DFT results

According to DFT (PBEsol), orthorhombic CdHg2Te3 (010) (No. 44) (20.7 Å film) has a VBM depth below vacuum of 5.00 eV.

According to DFT (PBE), a (100) thin film of Ta3Ga2 (about 10 Å thick, with Pb for the outermost Ga) has a near-Fermi-level density of states (DOS, window half-width ≈ 0.2 eV) of 0.593 states/eV per atom.